We ran GGA-PBEsol on monoclinic Al₅N₃As₂ [C2, monoclinic] and found that its hole effective mass m_h* harmonically averaged over directions is 1.098 m_0.